According to MS1, Ir3Rh3Pt2Al8 (Fmm2) (Fmm2 order with 71% unlike pairs) (remark: doubtful: it includes the strain energy of another functional's geometry) has an E<sub>rel</sub> (reference: Fmm2 ordering, 57% unlike pairs) of -4.342 meV/atom.